Calculated properties

| crystal | case | theory | remark | result |
|---|---|---|---|---|
| amorphous HfO2 surface with an OH density of 6.7 nm⁻² | reaction O-H* + Hf(MeCp)2Me(OMe) → O-Hf(MeCp)2Me* + MeOH (Hf(MeCp)2Me(OMe) = methoxo(methyl)bis(methylcyclopentadienyl)hafnium) at a full inhibitor layer of aniline (bound by aniline + OH* → C6H6N* + H2O; 4.2 per nm²), less one molecule per cell,, slab cell with a surface area of 1.19 nm² | r2SCAN+rVV10 | a surface atom is drawn up, over an unknown barrier; an unconfirmed saddle; one patch of a glass that a learned potential made | net Bader charge of the reacting H atom at the TS 0.63 e; net Bader charge of the reacting Hf atom at the TS 2.29 e |
| methylated amorphous SiO2 with 2.8 Si-CH3/nm² and 1.4 OH/nm² (model of SiOCH) | reaction [C4H10O3Si]H* + RuO4 → [C4H10O3Si]RuO3(OH)* at a full inhibitor layer of butyltrihydroxysilane (bound by Si(nBu)(OH)3 → SiC4H11O3* + H*; 2.8 per nm²), less one molecule per cell,, slab cell with a surface area of 1.45 nm² | r2SCAN+rVV10 | an unconfirmed saddle; one patch of a glass that a learned potential made; the slab may have a lower form | net Bader charge of the reacting H atom at the TS 0.65 e; net Bader charge of the reacting Ru atom at the TS 2.43 e |
| β-Si3N4(0001) terminated with 6.0 NH2 and 6.0 NH groups per nm² | reaction N-H* + Hf(OMe)4 → N-Hf(OMe)3* + MeOH (first ligand exchange), lateral cell area of 1.50 nm² | r2SCAN+rVV10 | - | net Bader charge of the reacting H atom at the saddle point 0.56 e; net Bader charge of the reacting Hf atom at the saddle point 2.64 e; net Bader charge of the reacting O atom at the saddle point -1.23 e |
| amorphous TiO2 surface with an OH density of 4.1 nm⁻² | reaction O-H* + Ti(NMe2)4 → O-Ti(NMe2)3* + HNMe2 (Ti(NMe2)4 = tetrakis(dimethylamido)titanium) at a full inhibitor layer of aniline (bound by aniline + OH* → C6H6N* + H2O; 2.7 per nm²), less one molecule per cell,, slab cell with a surface area of 1.46 nm² | r2SCAN+rVV10 | one patch of a glass that a learned potential made | net Bader charge of the reacting H atom at the TS 0.60 e; net Bader charge of the reacting Ti atom at the TS 2.15 e; net Bader charge of the reacting N atom at the TS -1.21 e |
| amorphous Al2O3 with 7.2 OH per nm² | reaction O-H* + Hf(MeCp)2Me2 → O-Hf(MeCp)2Me* + CH4 (Hf(MeCp)2Me2 = dimethylbis(methylcyclopentadienyl)hafnium), 2.22 nm² cell | r2SCAN+rVV10 | one patch of a glass that a learned potential made; the slab has a lower form | net Bader charge of the reacting H atom at the TS 0.48 e; net Bader charge of the reacting Hf atom at the TS 2.25 e; net Bader charge of the reacting C atom at the TS -0.42 e |
| +1.5% in-plane-strained GaN(0001) surface covered with H apart from the reacting site | reaction NH2* + H* → NH3(g) (recombinative desorption) at two neighbouring top atoms (Ga-NH2 and Ga-H), H coverage of 3/4 monolayer, surface supercell of 1.08 nm² | r2SCAN+rVV10 | - | net Bader charge of the reacting H atom at the saddle point 0.10 e; net Bader charge of the reacting N atom at the saddle point -1.20 e |